{"compound": "ScTaIn₂", "space_group": "Cmmm, orthorhombic", "method": "PET-OMat-S (machine-learned potential)", "average volume per atom [Å3/atom]": 20.8}
{"compound": "PbCdSe₂", "space_group": "R3̄m, rhombohedral", "system": "-1.5% biaxial strain in the (0001) plane", "method": "r2SCAN", "average volume per atom [Å3/atom]": 25.6}